Computed values

crystal & space group & case & method & remark & result \\
\hline
monoclinic Sn5Se5S & C2/m & - & r2SCAN+SOC & - & N(E) within ~0.4 eV of E_F 0.385 states/eV per atom \\
Mn2FeC6N6 & P-31m & neutral Mn vacancy, 30-atom cell & HSE & - & theoretical HOMO-LUMO gap 2.074 eV; total spin moment per cell 3 μB; maximum local spin moment 4.393 μB \\
cubic YAuAgIn & F-43m & (110) slab, 4.9-Å-thick slab & HSE & - & N(E) within ~0.2 eV of E_F 0.406 states/eV per atom \\
tetragonal Sc2ZrIn & I-4m2 & (100) slab, 6.5-Å-thick slab & LDA & doubtful: it includes the strain energy of another functional's geometry & surface energy per unit area 1.6 J/m2 \\